| Formula | Space group | Theory | Lowest optical phonon frequency at Γ from r2SCAN+U (negative if imaginary) [cm^-1] | Highest zone-centre mode frequency from r²SCAN+U, neglecting LO–TO splitting [cm^-1] | min ωph(q) over cell-doubling q (r2SCAN+U, < 0 if imaginary) [cm^-1] | r2SCAN+U most negative phonon frequency (0 if no imaginary modes) [cm^-1] | Maximum phonon frequency (r2SCAN+U) [cm^-1] | Mean phonon wavenumber at the r²SCAN+U level [cm^-1] |
|---|---|---|---|---|---|---|---|---|
| Li2Ni2TiO5 | C2/m | harmonic phonons (r2SCAN+U, with PBEsol+U's Born charges) | 101 | 735 | 55 | 0 | 759 | 365 |
| CrAlLi6O4F4 | P2/m | harmonic phonons (r2SCAN+U, with PBEsol+U's Born charges) | 115 | 733 | 60 | 0 | 762 | 380 |
| Li2NiO3 | C2/m | r2SCAN+U, harmonic | 218 | 651 | 96 | 0 | 697 | 430 |
| CoCuLi2O4 | P2/m | harmonic phonons (r2SCAN+U, with PBEsol+U's Born charges) | 222 | 586 | 84 | 0 | 635 | 396 |